First-principles data

wurtzite BeO (P63mc), F on O's site next to interstitial H, charge 0, atom: Be with 1 F at 1.56 Å and 3 O at 1.62 Å, 1.6 Å from the defect
functional: r²SCAN
ground-state Bader charge of Be: 1.73 e
Δq$_{Bader}$(Be) relative to the pristine bulk: 0.01 e

Zr(OMe)4 adsorbed on hydroxylated α-Al2O3(0001), with 15.3 bridging OH per nm², molecularly adsorbed at 0.73 per nm²
functional: ωB97M-V//r2SCAN+rVV10
remark: not checked against measurements; counts from the monomer, though the vapour can be largely dimers
E$_{ads}$ (negative for stable adsorption): -1.86 eV

diamond cubic silicon, Ga$_\text{Si}$–Cu$_\text{i}$ center, charge 0, atom: Ga with 4 Si at 2.33 to 2.45 Å and 1 Cu at 2.39 Å, part of the defect
functional: r2SCAN ΔSCF
remark: such values missed their lab check, which had only other elements; one k-point can split like atoms by about 0.3 eV
Ga 2p XPS chemical shift vs. Ga on the Si site (q = -1): 0.64 eV
initial-state term of ΔE$_{B}$(Ga 2p) (reference: Ga on the Si site, defect charge -1): 0.67 eV
Ga 2p XPS shift due to final-state effects (referenced to gallium substituting for silicon in the -1 charge state): -0.03 eV

amorphous InGaZnO$_{4}$ (a-InGaZnO$_{4}$), O atom (bonded to 3 Ga at 1.87 to 2.05 Å), defect-free quenched configuration #3
functional: HSE06 on r2SCAN geometries
remark: such values missed their lab check; a learned potential made the glass
¹⁷O NMR quadrupolar coupling parameter C_Q: 4.90 MHz

alpha-quartz silica (P3$_{2}$21), Ga$_\text{Si}$–N$_\text{O}$ center, C1 geometry, q = 0
functional: r²SCAN
d(N–Si) at the defect: 1.770 angstrom
net spin magnetic moment: 2 μ_B

free-standing ZrO$_{2}$ slab (parent phase: polar orthorhombic Pca21, orientation: (100), cation layers: 8), polar axis along c, 2 H$_{2}$O adsorbed on each surface per 26 Å² cell
functional: PBEsol on r2SCAN+rVV10 geometries
remark: not checked against measurements; sensitive to the arrangement of H
magnitude of the vacuum-level offset between the two faces: 0.00 eV

the reaction MoOCl4* → MoOCl3* + Cl* on Mo(110) precovered with 10.7 O per nm², 1.12 nm² cell
functional: harmonic transition-state theory on optB88-vdW//rev-vdW-DF2
remark: the same calculation in rev-vdW-DF2 missed its lab check on clean surfaces' barriers; the layer rearranges into a higher form than its reference, and a lower one may exist; a pose with a barely broken bond is lower; an adsorbed state may be short-lived; it may split as it lands; the layer has a lower arrangement that the search missed; the barrier may be far too high, as the path may not begin at the reactant's lowest pose; a lower path, on which other bonds change too, may exist; may be too fast, as any rise to the separated fragments isn't counted
log10(k$_{1}$/s⁻¹), forward step, T = 200 °C: 7.0
log10(k$_{1}$/s⁻¹), forward step, T = 300 °C: 7.9
log10(k$_{1}$/s⁻¹), forward step, T = 400 °C: 8.6

c-C(C)CCHCHCH/Ir(111)
functional: r2SCAN+rVV10//rev-vdW-DF2
remark: the same calculation in rev-vdW-DF2 missed its lab check
E$_{f}$ (vs. CH$_{4}$(g), H$_{2}$(g)): 7.23 eV

non-crystalline HfO$_{2}$ with 6.7 surface OH groups per square nanometer, bis(ethylcyclopentadienyl)ruthenium adsorbed on a full inhibitor layer of (dimethylamino)trimethylsilane (bound by SiMe3(NMe2) + H* → SiC3H9* + C2H7N; 2.5 per nm²), cell footprint 1.19 nm²
functional: optB88-vdW//r2SCAN+rVV10
remark: not checked against measurements; one patch of a glass that a learned potential made
adsorption energy for molecular (undissociated) adsorption, negative if favourable: -1.16 eV

MoOI$_{4}$ adsorbate on the silicon-terminated (112) face of tetragonal-phase MoSi$_{2}$
functional: detailed balance with unit sticking on RPBE//rev-vdW-DF2
remark: the same calculation in rev-vdW-DF2 missed its lab check on binding energies; the surface itself rearranges; some starts fell apart, so it may be short-lived
log10(k$_{des}$/s⁻¹) at 200 °C: -6.4
log10(k$_{des}$/s⁻¹) at 300 °C: -2.1
log10(k$_{des}$/s⁻¹) at 400 °C: 0.9

wurtzite Al0.75Sc0.25N with Gd on 2.08% of the cation sites, stress-free, one quasi-random Al35Sc12GdN48 cell, lowest unconstrained path found for polarization reversal in 48 formula units
functional: HSE06 on r2SCAN+rVV10 geometries
remark: not checked against measurements
ferroelectric switching barrier: 71.3 meV per formula unit

SiCl$_{2}$(a) → SiCl(a) + Cl(a) on the Rh(111) facet
functional: r2SCAN+rVV10//rev-vdW-DF2
remark: not checked against measurements; the slab's lower magnetic state isn't used
ΔE$_{r}$ (each adsorbed species calculated separately): -0.70 eV

a-InGaZnO (In:Ga:Zn = 2:1:1) with one O atom replaced by F, O site with bond lengths of 1.99, 2.02 Å (O–Zn) and 2.15, 2.17 Å (O–In) before defect formation, ε$_{F}$ at the CBM, μ = ½E(F$_{2}$) and ½E(O$_{2}$)
functional: r²SCAN
remark: a learned potential made the glass; not checked against measurements; one site in one model
formation energy in charge state +1: -1.01 eV

non-crystalline AlN, reaction Al-N + NH3 → Al-NH2 + H-N of one molecule with one Al-N bond, typical-bond average, N = 3
functional: rev-vdW-DF2 on r2SCAN+rVV10 geometries
remark: the same calculation in r2SCAN+rVV10 missed its lab check on reaction energies; a learned potential made the glass; the search is unsure in glasses with a metal; many such bonds gave no path; at some sites the attacked bond doesn't fully break; at some sites it includes a lasting rearrangement of the glass
energy of reaction from the separated gas molecule and glass, negative when energetically favored: 2.46 eV

dysprosium oxide (Ia$\bar{3}$), As$_\text{Dy}$, substitutional 8a site bonded to 6 O, mean bond length at the site 2.28 Å, atoms exchanged with the pure elemental phases
functional: HSE
remark: the guest's 4f shell is frozen; not checked against measurements
formation energy (E$_{F}$ = E$_{g}$/2): 7.25 eV
lowest-formation-energy charge state at midgap: 0.00 e
defect formation energy ΔH$_{D}$,q (q = +2, E$_{F}$ = E$_{V}$): 1.90 eV
defect formation energy ΔH$_{D}$,q (q = 0, E$_{F}$ = E$_{V}$): 7.25 eV
defect formation energy ΔH$_{D}$,q (q = -2, E$_{F}$ = E$_{V}$): 16.24 eV

Ru(0001) with one atom added on the surface, reaction Ru* + Hacac(g) → Ru(acac)* + 0.5 H2(g) at the added Ru atom (originally bonded to 3 Ru), simulation cell with a 1.57 nm² cross-section parallel to the surface
functional: RPBE//r2SCAN+rVV10
remark: not checked against measurements; its electronic state is in doubt
ΔE$_{rxn}$ for the ligand-uptake step: -0.65 eV

initially bare TiN(100), then modified (N replaced by 3 Cl: 2.8 per nm²), recoil ejection of Cl from the surface, outermost Cl atom with 2 Cl-Ti bonds to the surface, recoil along the outward surface normal, 0.71 nm² cell, 0 K
functional: PBEsol on r2SCAN geometries
remark: not checked against measurements
unrelaxed removal energy of neutral Cl (all atoms fixed): 5.18 eV

monoclinic P21/c ZrO$_{2}$ with 6.25% cation-site Sr doping and 3.12% of O sites vacant for charge compensation, Zr$_{30}$Sr$_{2}$O$_{62}$ SQS supercell, one configuration, matched to the polar phase's (001) plane at 0% biaxial strain, own lowest-energy orientation
functional: DFT-LDA
remark: not checked against measurements
calculated E$_{g}$ (counting any defect levels): 3.29 eV

gaseous MoH3, name: molybdenum trihydride
functional: PBE0-D3(BJ)//ωB97X-D3(BJ)
remark: not checked against measurements
vertical IP: 8.93 eV
adiabatic IP (cation undergoes rearrangement): 7.54 eV
vertical first electron affinity: 0.48 eV
adiabatic electron affinity EA_ad: 1.11 eV
vertical detachment energy of the anion: 1.83 eV

subsurface interstitial F under the W(110) surface, the most weakly bound atom of an adsorbed layer of 5.3 F atoms/nm² (3 per cell), with the others left on the surface, most stable site 2.15 to 4.3 Å deep
functional: r2SCAN+rVV10 on rescaled rev-vdW-DF2 geometries
remark: the same calculation in rev-vdW-DF2 missed its lab check on pure metals
ΔE vs. F(ads): 6.51 eV

isolated system of one neutral hydrogen atom and one neutral selenium atom, most stable electronic state found, E = 0 for the dissociated atoms
functional: scalar-relativistic CCSD(T)
remark: not checked against measurements
V(r = 1.2 Å): -2.140 eV

wurtzite AlN with Mg on 25% of the cation sites and Ta on 12.5% of the cation sites, (0001) film at 0% biaxial strain, one quasi-random Al30Mg12Ta6N48 cell, uniform polarization reversal through the layered hexagonal structure
functional: r²SCAN
remark: not checked against measurements
ferroelectric switching barrier: 235.1 meV per formula unit
energy offset of the reversed-polarization state from the starting state, without dopant migration: -0.4 meV per formula unit
switched charge density along c divided by two (P$_{s}$): 122.4 μC cm⁻²

cobalt disilicide, (112) surface, structure: fluorite (C1), reconstruction: none, vicinal to: (111), terrace termination: full Si-Co-Si layer, edge termination: third lowest in PBEsol energy at mid-range μ, least coordinated atom: Co (CN 4), Si deficiency relative to bulk and terraces: 1 per period
functional: RPBE on rescaled PBEsol geometries
remark: not checked against measurements
work function Φ: 4.31 eV

the aqueous cleavage of the Si-Ge bond of SiH(GeH3)2-GeH3 (a cluster model of SiGe) by HF, 3 further explicit waters, etchant at 1 mol/L, associative path
functional: ωB97M-V/SMD//B3LYP-D4
remark: this method missed its lab check; ωB97M-V's barriers for Ge and SiGe are far above those from measured etch rates
gas-phase electronic component of the free-energy barrier at 25 °C: 107.8 kJ mol⁻¹
continuum solvation term of the activation Gibbs energy ΔG‡ at 25 °C: -49.1 kJ mol⁻¹
ΔZPE‡ at 25 °C: -3.7 kJ mol⁻¹
thermal enthalpy contribution to ΔG‡ at 25 °C: 1.1 kJ mol⁻¹
entropic component of the activation free energy (−TΔS, 25 °C): 49.6 kJ mol⁻¹

tetragonal P42/nmc ZrO$_{2}$ with In substituting 6.25% of the cation sites and charge-compensating vacancies on 1.56% of the O sites, Zr$_{30}$In$_{2}$O$_{63}$ SQS supercell, one configuration, matched to the polar phase's (111) plane at 0% biaxial strain, own lowest-energy orientation
functional: GGA-PBEsol
remark: not checked against measurements
mean optical dielectric constant: 5.53

gas-phase dissociative ionization e⁻ + EtPO3H2 → PO(OH)2⁺ + C2H5 + 2 e⁻, parent molecule: ethylphosphonic acid
functional: ωB97M-V//ωB97X-D3(BJ)
remark: not checked against measurements
thermochemical threshold E$_{th}$(0 K): 11.91 eV

gaseous InCpCl2, name: dichloro(cyclopentadienyl)indium
functional: ωB97M-V//ωB97X-D3(BJ)
C 2p character of the vertically ionized orbital: 90 %
Cl 3p character of the vertically ionized orbital: 4 %
rms radius of the hole orbital for vertical ionization: 1.8 angstrom

aqueous conversion of [Co(C4H3O6)(H2O)3]⁻ (octahedral, quartet, ligand bound by 1 alcohol O, 1 alcohol OH and 1 carboxyl O, protonated at coordinated alcohol O) to [Co(C4H4O6)(OH)(H2O)4]⁻ (octahedral, quartet, ligand bound by 1 carboxyl O, protonated at alcohol O ×2), balanced by liquid water; ligand, in any protonation state: L-tartrate
functional: PBE0-D3(BJ)/SMD//B3LYP-D4 with no outer waters
remark: not checked against measurements
standard-state Gibbs free energy change (25 °C): 17.6 kJ mol⁻¹

β-phase Si$_{3}$N$_{4}$(0001) covered by 6.0 OH and 6.0 NH per nm², reaction O-H* + Hf(NO3)4 → O-Hf(NO3)3* + HNO3, supercell area 1.50 nm², p$_{gas}$ = 10 Pa
functional: transition-state theory on optB88-vdW//r2SCAN+rVV10
remark: r2SCAN+rVV10 missed its lab check on sticking probabilities; the slab has a lower form
log10 of the back-reaction rate constant in s⁻¹ at 250 °C: 12.8
log10 of the probability of reaction per gas-surface collision at 250 °C: -0.3

Ni-for-Al substitution at the (101)[010] symmetric tilt grain boundary in the θ phase CuAl$_{2}$, one segregated atom for every 0.92 nm² of boundary
functional: RPBE
remark: not checked against measurements; a lower structure of the clean boundary exists
change in ideal work of separation per segregant atom, Rice-Wang thermodynamic model, segregant remaining at its as-fractured site (negative if embrittling): 0.56 eV

gaseous Zr(OtBu)2, name: bis(tert-butoxo)zirconium
functional: ωB97M-V without VV10//ωB97X-D3(BJ)
remark: spin-contaminated
permanent dipole moment: 2.09 D

the gas-phase dissociation CF3Cl → CF2Cl + F
functional: CCSD(T)//ωB97X-D3(BJ)
remark: not checked against measurements
ΔE$_{diss}$(0 K): 5.25 eV